First-principles data

GaIn2Sb3 in P3m1; PET-OMAD-S (machine-learned potential); C44: 19.74 GPa
LiAg2Cl2Br in P3m1, (11-20) surface plane, 3.8-Å-thick slab; PET-OMat-S (machine-learned potential); surface energy γ: 0.04 J/m^2